First-principles data

r²SCAN gives O3PdSr2 in Immm, #71 (+1.5% biaxial strain parallel to (100), zero out-of-plane strain) a lowest optical phonon frequency at Γ (imaginary shown as negative) of -65.03 cm^-1.

PET-OMAD-S (machine-learned potential) predicts that Cd3STe2 in Cm, #8 (-1.2% (001) biaxial strain) has a strain energy of 1.969 meV atom⁻¹ and an average in-plane stress (σxx + σyy)/2 (tensile > 0) of -0.844 GPa.